First-principles data

Within DFT (r2SCAN), an interstitial rhodium atom in Al1 N1 Ti2 (No. 194) is found to have a magnetic moment of Rh of 0 μB, a relaxation volume of 12.2 Å³, a shortest Rh-Al distance of 2.25 Å and a shortest Rh-Ti distance of 2.57 Å.